Calculations on sinoite (Si2N2O) (+3% biaxial strain parallel to (001)) with PBEsol (remark: doubtful) yield a total energy per atom referenced to zero strain of 23.44 meV per atom.